Formula, Symmetry, Case, Method, Result
Nb4SiTe2S2, I4/mmm, -, r2SCAN+rVV10, atomic volume 20 Å³/atom
NaAlTe2, Pna21, -, DFT-HSE06, atomic volume 35 Å³/atom
rhombohedral FeMo(SO4)3, R3, -, DFT-HSE06, electronic band gap at the HSE06 level 0.96 eV
orthorhombic BeThN, Cmcm, -, DFT-r2SCAN, ρ 9.33 g/cm^3; signed distance to the hull of all other phases (positive above) 22 meV per atom; DOS at the Fermi level 0.336 per eV per atom
tetragonal FePO4 (iron phosphate), I-4, start: HSE06, spin-polarised G₀W₀@HSE06, energy of the lowest unoccupied d state relative to the CBM (G0W0 on HSE06) 0.00 eV
K2NiF4-type K2FeF4, -, -, r2SCAN+rVV10, maximum local magnetic moment 3.38 μB; μ0M 0.00 T; energy change from FM to the most stable non-FM ordering -50 meV per magnetic atom
tetragonal Ti2RuOs3Ge2, P4/nmm, -, DFT-r2SCAN, B0 270 GPa
BaMg2As2, Pnma, -, DFT-r2SCAN, magnetic moment per atom 0.0 Bohr magnetons per atom
orthorhombic Nb2Ni3CdSn3, C222, -, DFT-r2SCAN, heat of formation -0.3 eV atom⁻¹
orthorhombic KMnF4 (potassium tetrafluoromanganate(III)), Fdd2, -, DFT-HSE06, theoretical smallest direct gap 4.63 eV
orthorhombic CaAuAl, Pnma, -, DFT-r2SCAN, ρ 6.88 g/cm^3; signed distance to the hull of all other phases (positive above) -56 meV per atom; cohesive energy of the solid 3.78 eV atom⁻¹; DOS at the Fermi level 0.33 per eV per atom
tetragonal ThFeSi, P4/nmm, -, DFT-r2SCAN, maximum local magnetic moment 0.95 μB; abs(P(EF)) 0.0 %